First-principles data

r2SCAN+rVV10 gives Nb3Au(100) [Pm-3n] deposited on CuMnAs(001) [P4/nmm] a W_sep of 4.05 J/m^2, a shortest nearest-neighbour distance across the interface of 2.53 Å and a contact potential difference Φ(Nb3Au) − Φ(CuMnAs) of -0.219 eV.
r2SCAN+rVV10 gives monoclinic sodium selenite (P21/c, #14) a shear modulus μ of 25 GPa and an E of 62 GPa.